Computed values

Formula & Symmetry & Functional & Result \\
\hline
SrPdAuZn & R3m & r2SCAN meta-GGA & ε$_2$ at 3 eV excluding the intraband (Drude) term 7.2; ε$_2$ at 5 eV excluding the intraband (Drude) term 3.5 \\
SrPd$_8$Cu$_4$ & I4/mmm & r2SCAN meta-GGA & ε$_2$ at 0.5 eV excluding the intraband (Drude) term 66; ε$_2$ at 0.75 eV excluding the intraband (Drude) term 46; ε$_2$ at 1 eV excluding the intraband (Drude) term 33; ε$_2$ at 1.25 eV excluding the intraband (Drude) term 27; ε$_2$ at 1.5 eV excluding the intraband (Drude) term 23; ε$_2$ at 2 eV excluding the intraband (Drude) term 19 \\
SrMgIr$_2$Ga$_2$ & P-3m1 & r2SCAN meta-GGA & ε$_2$ at 0.5 eV excluding the intraband (Drude) term 24; ε$_2$ at 0.75 eV excluding the intraband (Drude) term 35; ε$_2$ at 1 eV excluding the intraband (Drude) term 27; ε$_2$ at 1.25 eV excluding the intraband (Drude) term 22; ε$_2$ at 1.5 eV excluding the intraband (Drude) term 26; ε$_2$ at 2 eV excluding the intraband (Drude) term 14 \\
MgIrCuZn & F-43m & r2SCAN meta-GGA & ε$_2$ at 0.5 eV excluding the intraband (Drude) term 85; ε$_2$ at 0.75 eV excluding the intraband (Drude) term 31; ε$_2$ at 1 eV excluding the intraband (Drude) term 24; ε$_2$ at 1.25 eV excluding the intraband (Drude) term 23; ε$_2$ at 1.5 eV excluding the intraband (Drude) term 15; ε$_2$ at 2 eV excluding the intraband (Drude) term 14 \\
Ba$_2$Zn$_4$Ga$_3$Si & P-4m2 & r2SCAN meta-GGA & ε$_2$ at 0.5 eV excluding the intraband (Drude) term 68; ε$_2$ at 0.75 eV excluding the intraband (Drude) term 38; ε$_2$ at 1 eV excluding the intraband (Drude) term 25; ε$_2$ at 1.25 eV excluding the intraband (Drude) term 17; ε$_2$ at 1.5 eV excluding the intraband (Drude) term 18; ε$_2$ at 2 eV excluding the intraband (Drude) term 18 \\
Y$_4$AsTeSe$_2$ & P2/m & r²SCAN+rVV10 & ε$_2$ at 3 eV excluding the intraband (Drude) term 3.9; ε$_2$ at 5 eV excluding the intraband (Drude) term 8.5 \\
RhSnS$_4$ & C2/m & r²SCAN+rVV10 & ε$_2$ at 0.5 eV excluding the intraband (Drude) term 25; ε$_2$ at 0.75 eV excluding the intraband (Drude) term 15; ε$_2$ at 1 eV excluding the intraband (Drude) term 9.2; ε$_2$ at 1.25 eV excluding the intraband (Drude) term 4.2; ε$_2$ at 1.5 eV excluding the intraband (Drude) term 2.9; ε$_2$ at 2 eV excluding the intraband (Drude) term 1.6 \\
MoIr$_2$Zn & P4/mmm & r2SCAN meta-GGA & ε$_2$ at 0.5 eV excluding the intraband (Drude) term 45; ε$_2$ at 0.75 eV excluding the intraband (Drude) term 32; ε$_2$ at 1 eV excluding the intraband (Drude) term 31; ε$_2$ at 1.25 eV excluding the intraband (Drude) term 23; ε$_2$ at 1.5 eV excluding the intraband (Drude) term 26; ε$_2$ at 2 eV excluding the intraband (Drude) term 35 \\
CaMg$_2$Ag$_2$ & I4/mmm & r2SCAN meta-GGA & ε$_2$ at 0.5 eV excluding the intraband (Drude) term 69; ε$_2$ at 0.75 eV excluding the intraband (Drude) term 51; ε$_2$ at 1 eV excluding the intraband (Drude) term 34; ε$_2$ at 1.25 eV excluding the intraband (Drude) term 26; ε$_2$ at 1.5 eV excluding the intraband (Drude) term 13; ε$_2$ at 2 eV excluding the intraband (Drude) term 5.2 \\
Sr$_3$Ni$_2$Sb$_4$ & C2/m & r²SCAN+rVV10 & ε$_2$ at 0.5 eV excluding the intraband (Drude) term 15; ε$_2$ at 0.75 eV excluding the intraband (Drude) term 13; ε$_2$ at 1 eV excluding the intraband (Drude) term 19; ε$_2$ at 1.25 eV excluding the intraband (Drude) term 23; ε$_2$ at 1.5 eV excluding the intraband (Drude) term 24; ε$_2$ at 2 eV excluding the intraband (Drude) term 14 \\
BaAg$_2$Au$_9$ & R-3m & r2SCAN meta-GGA & ε$_2$ at 3 eV excluding the intraband (Drude) term 8.4; ε$_2$ at 5 eV excluding the intraband (Drude) term 4.6 \\
Sc$_3$Ag$_2$Sn$_4$ & C2/m & r2SCAN meta-GGA & ε$_2$ at 3 eV excluding the intraband (Drude) term 12; ε$_2$ at 5 eV excluding the intraband (Drude) term 7.8 \\